crystal  case  functional  remark  result
elementary step SiH3SiH(ad) → SiH3(ad) + SiH(ad) on TiSi(210) terminated by Si atoms (axis order b < c < a)  -  RPBE//rev-vdW-DF2  -  activation barrier from the adsorbed reactant 0.52 eV
adsorbate-free Ru (0001) facet  N atom (bonded to 2 H and C, and to Ru of the surface) of intact adsorbed tBuNH2, 0.99 nm⁻² coverage  PBEsol ΔSCF on r²SCAN+rVV10 geometries  not checked against measurements  core-level N 1s binding-energy shift (relative to N bonded to 2 H and C in gaseous tBuNH2, after adding the adsorbate-free surface's work function) 0.11 eV
OH- and H-passivated Si(100)-(2×1) with one of each on every dimer and the OH groups lined up on a single side of the row  reaction O-H* + MoO2Cl2 → O-MoO2Cl* + HCl at a full inhibitor layer of (dimethylamino)trimethylsilane (bound by SiMe3(NMe2) + H* → SiC3H9* + C2H7N; 3.4 per nm²), less one molecule per cell,, surface cell area 1.18 nm²  HSE06-D3(BJ)//r²SCAN+rVV10  not checked against measurements  reaction energy (from the separated reactants to the separated products) -0.55 eV
amorphous SiO2 surface with 1.4 free OH/nm²  etch step (*O)3Si(OH) + HF(g) → (*O)2SiF(OH) + *OH (HF breaking the Si-O back bond, with a neighbouring group of the surface as the proton's relay), initial d(Si-O) = 1.62, 1.63, 1.65, 1.66 Å at the reacting Si, 1.63 Å bond broken, cell area 1.45 nm²  r²SCAN+rVV10  not checked against measurements; one patch of a glass that a learned potential made; one site of one small amorphous model; the surface is metastable, as it has a lower form  adsorption energy before reaction (negative if bound) -0.46 eV
amorphous oxide with a metal composition of In:Ga:Zn = 2:1:2  O atom (bonded to 2 In, 1 Ga and 1 Zn at 1.93 to 2.28 Å), non-defective cell, melt-quench realization 2  LAK on r²SCAN geometries  such values missed their lab check; a learned potential made the glass; the sign means little, as η is near 1  quadrupole coupling C_Q of ¹⁷O -2.12 MHz
the reaction Ru(C6H6)(chd)(g) + Al(CH3)3(g) + 3/14 H2(g) → RuAl(s) + chd(g) + 8/7 C6H6(g) + 15/7 CH4(g)  chd: 1,3-cyclohexadiene  CCSD(T) with measured sublimation enthalpies and rev-vdW-DF2's formation energy of the solid  -  reaction enthalpy at 298 K -2.81 eV
amorphous Si2N2O surface terminated with 1.7 NH2, 3.4 OH and 3.4 NH groups per nm²  reaction N-H* + Si3H8 → N-SiH(SiH3)2* + H2, surface cell area 1.18 nm²  r²SCAN+rVV10  not checked against measurements; its edge-sharing tetrahedra may be unusually reactive; one patch of a glass that a learned potential made; the slab has a lower form  reaction energy (from the separated reactants to the adsorbed products) -0.66 eV; reaction energy (from the separated reactants to the separated products) -0.63 eV; desorption energy of the gaseous product 0.03 eV
gas-phase oxidative addition NbCp(CO)3 + SiH4 → NbH(SiH3)Cp(CO)3  -  transition-state theory with Eckart tunneling on r²SCAN-D4//ωB97X-D3(BJ)  the same calculation in ωB97M-V missed its lab check on rates; in ωB97M-V at 300 °C it's limited by collisions, so only an upper bound; overstated, as the saddle lies below the reactants; may be far slower at low pressure  log10 of the rate constant in cm³ molecule⁻¹ s⁻¹ (100 °C, high-pressure limit) -9.4; log10 of the rate constant in cm³ molecule⁻¹ s⁻¹ (200 °C, high-pressure limit) -9.3; log10 of the rate constant in cm³ molecule⁻¹ s⁻¹ (300 °C, high-pressure limit) -9.3; log10 of the rate constant in cm³ molecule⁻¹ s⁻¹ (400 °C, high-pressure limit) -9.3
gaseous Si(CH2tBu)(OMe)3  name: trimethoxy(neopentyl)silane  ωB97X-D3(BJ)  -  Hirshfeld charge on the Si atom 0.51 e; Hirshfeld charge on the neopentyl ligand -0.06 e; least positive Hirshfeld charge on one methoxo ligand -0.15 e; most positive Hirshfeld charge on one methoxo ligand -0.14 e
amorphous InGaZnO4  O atom (neighbours Zn at 1.89 Å (which has 4 O), Ga at 1.97 Å (6 O), In at 2.19 Å (6 O), In at 2.34 Å (7 O); 2.52 Å from the defect) at interstitial H (charge 0; as H on metal; nearest metals Zn at 1.8 Å, Zn at 2.3 Å, In at 3.2 Å, Ga at 3.2 Å and In at 3.3 Å)  DFT (r2SCAN)  a learned potential made the glass; the structure isn't a minimum in HSE06; this form is never the stable one in HSE06  isotropic ¹⁷O hyperfine coupling -32.4 MHz; principal ¹⁷O hyperfine value (smallest in size) -13.1 MHz; principal ¹⁷O hyperfine value (middle in size) -13.3 MHz; principal ¹⁷O hyperfine value (largest in size) -70.8 MHz
bixbyite indium oxide  Ta dopant on an In site (Ta_{In}), most stable configuration of each charge state  hybrid DFT (HSE06)  not checked against measurements  change in formation energy at a hydrostatic volume change of -1.5% (charge +2, Fermi level at the valence band top) -29 meV; change in formation energy at a hydrostatic volume change of +1.5% (charge +2, Fermi level at the valence band top) 28 meV; change in formation energy at -2% biaxial strain in the (001) plane in the most favourable orientation (charge +2, Fermi level at the valence band top) 15 meV; change in formation energy at +2% biaxial strain in the (001) plane in the most favourable orientation (charge +2, Fermi level at the valence band top) 82 meV; change in formation energy at -1% strain under uniaxial stress along [110] in the most favourable orientation (charge +2, Fermi level at the valence band top) 1 meV; change in formation energy at +1% strain under uniaxial stress along [110] in the most favourable orientation (charge +2, Fermi level at the valence band top) 9 meV
adsorbate-free Co (0001) facet  surface Co atom (bonded to 9 Co, and to O of the adsorbate; 0.1 Å above the adsorbate-free surface's top heavy atom; one of 3 alike) beside adsorbed atomic O, 1.19 nm⁻² coverage  r²SCAN+rVV10  -  shortest bond length Co-Co 2.43 Å; longest bond length Co-Co 2.56 Å; bond length Co-O (to the adsorbate) 1.85 Å
the reaction Al(C2H5)3Br* → Al(C2H5)2Br* + C2H5* on Al-terminated γ-TiAl(110)  -  RPBE//rev-vdW-DF2  this method puts whole depositions too far uphill  reaction energy (each species adsorbed separately) -0.30 eV
ClO + F⁺ + 2e⁻ channel in the electron ionization of gas-phase ClOF  -  B2GP-PLYP-D3(BJ)//ωB97X-D3(BJ)  not checked against measurements  thermochemical threshold energy at 0 K 18.89 eV
single Sr atom on freestanding 1H-MoS2 monolayer with one S vacancy in the top S layer  at its adsorption site for approach from above  r²SCAN+rVV10  this method missed its lab check  height above the sheet's mid-plane 2.74 Å
the gas-phase abstraction Si(CH3)4 + OH → Si(CH2)(CH3)3 + H2O  -  ωB97M-V//ωB97X-D3(BJ)  this method missed its lab check on activation energies  activation enthalpy at 298 K (from separated reactants, doublet path) 0.6 kJ/mol